Simulation summary

Within RPBE on r2SCAN geometries, substitutional sodium on an niobium site in a-NbN (unweighted average over sites) (remark: not checked against measurements; a learned potential made the glass; sites were chosen for an easy hop of the host's atom) is found to have a binding energy to a neighboring Nb vacancy (positive = attractive) of 0.18 eV, a migration barrier into a neighboring Nb vacancy of 0.33 eV and a vacancy-mechanism activation energy referenced to Nb self-diffusion, ΔEm − Eb with Eb positive for attraction of -1.61 eV.